{"compound": "added Ir atom in a-CaMgSi2O6", "system": "charge state 0, ground-state site in each structural model, averaged over models", "method": "PBEsol on r2SCAN geometries", "remark": "not checked against measurements; a learned potential made the glass", "solution energy with bulk iridium as the reference state [eV]": 4.11, "formation energy with μ_Ir set to the energy of an isolated Ir atom [eV]": -4.27}
{"compound": "NbN", "space_group": "P-6m2", "system": "Sn_N defect", "method": "RPBE on r2SCAN geometries", "remark": "not checked against measurements", "defect formation energy of dissolved Sn, chemical potentials set by bulk Sn and N2 [eV]": 10.32}
{"compound": "RhSi", "space_group": "Pnma", "system": "Mo_i defect", "method": "optB86b-vdW on r2SCAN geometries", "remark": "not checked against measurements; it pushes an atom of Rh off its site", "E_sol(Mo) vs. bulk Mo [eV]": 4.02}
{"compound": "MoC", "space_group": "P-6m2", "system": "Fe_C defect, chemical-potential range limited by precipitation of the pure elements or by vacancies forming spontaneously, without other compounds as competing phases", "method": "PBEsol on r2SCAN geometries", "remark": "not checked against measurements", "solution energy of Fe under Mo-rich conditions, relative to bulk Fe [eV]": 3.99, "solution energy of Fe under C-rich conditions, relative to bulk Fe [eV]": 4.44}
{"compound": "Ta2C", "space_group": "P-3m1", "system": "Pt_Ta defect, chemical-potential range limited by precipitation of the pure elements or by vacancies forming spontaneously, without other compounds as competing phases", "method": "optB86b-vdW on r2SCAN geometries", "remark": "not checked against measurements", "solution energy of Pt under Ta-rich conditions, relative to bulk Pt [eV]": 2.14, "solution energy of Pt under C-rich conditions, relative to bulk Pt [eV]": 1.15}
{"compound": "OsAl", "space_group": "Pm-3m", "system": "La_Al defect", "method": "RPBE on r2SCAN geometries", "remark": "not checked against measurements", "La impurity formation energy, referenced to bulk La and bulk Al [eV]": 3.84}
{"compound": "Nb2N", "space_group": "P-31m", "system": "vanadium atom occupying a Nb lattice site", "method": "PBEsol on r2SCAN geometries", "remark": "not checked against measurements", "V impurity formation energy, referenced to bulk V and bulk Nb [eV]": 0.31}
{"compound": "TiTaN2", "space_group": "I4_1/amd", "system": "In_N defect, alloy with ordered site occupancies", "method": "RPBE on r2SCAN geometries", "remark": "not checked against measurements", "defect formation energy of dissolved In, chemical potentials set by bulk In and N2 [eV]": 9.99}